We ran collision-limit rate theory on CCSD(T)//ωB97X-D3(BJ) on the gas-phase reaction MoOCl₃ + H₂O₂ → MoO(OOH)Cl₂ + HCl (remark: the same calculation in ωB97M-V missed its lab check on rates; no saddle was found, and the real rate may be far lower; a second search found a slower path, over a saddle) and found that its upper bound on log10(k_∞/cm³ molecule⁻¹ s⁻¹) at 100 °C is -9.4, its upper bound on log10(k_∞/cm³ molecule⁻¹ s⁻¹) at 200 °C is -9.4, its upper bound on log10(k_∞/cm³ molecule⁻¹ s⁻¹) at 300 °C is -9.5 and its upper bound on log10(k_∞/cm³ molecule⁻¹ s⁻¹) at 400 °C is -9.5.
When the gas-phase protolysis ScCp2Cl + N2H4 → Sc(NH2NH)Cp2 + HCl is calculated with collision-limit rate theory on r²SCAN-D4//ωB97X-D3(BJ) (remark: the same calculation in ωB97M-V missed its lab check on rates; no saddle was found, and the real rate may be far lower), the upper bound on log10(k_∞/cm³ molecule⁻¹ s⁻¹) at 100 °C is -22.1, the upper bound on log10(k_∞/cm³ molecule⁻¹ s⁻¹) at 200 °C is -19.7, the upper bound on log10(k_∞/cm³ molecule⁻¹ s⁻¹) at 300 °C is -18.1 and the upper bound on log10(k_∞/cm³ molecule⁻¹ s⁻¹) at 400 °C is -16.9.
When the ligand redistribution HfH₂I₂(g) + SiH₄(g) → HfH₃I(g) + SiH₃I(g) is calculated with collision-limit rate theory on CCSD(T)//ωB97X-D3(BJ) (remark: not checked against measurements; no saddle was found, and the real rate may be far lower; a second search found a slower path, over a saddle), the upper bound on log10(k_∞/cm³ molecule⁻¹ s⁻¹) at 100 °C is -27.8, the upper bound on log10(k_∞/cm³ molecule⁻¹ s⁻¹) at 200 °C is -23.7, the upper bound on log10(k_∞/cm³ molecule⁻¹ s⁻¹) at 300 °C is -21.0 and the upper bound on log10(k_∞/cm³ molecule⁻¹ s⁻¹) at 400 °C is -19.1.
When the gas-phase ligand exchange Hf(CH3)Cl3 + Al(CH3)3 → Hf(CH3)2Cl2 + Al(CH3)2Cl is calculated with collision-limit rate theory on PW6B95-D3(BJ)//ωB97X-D3(BJ) (remark: not checked against measurements; no saddle was found, and the real rate may be far lower), the upper bound on log10(k_∞/cm³ molecule⁻¹ s⁻¹) at 100 °C is -12.3, the upper bound on log10(k_∞/cm³ molecule⁻¹ s⁻¹) at 200 °C is -11.4, the upper bound on log10(k_∞/cm³ molecule⁻¹ s⁻¹) at 300 °C is -10.9 and the upper bound on log10(k_∞/cm³ molecule⁻¹ s⁻¹) at 400 °C is -10.5.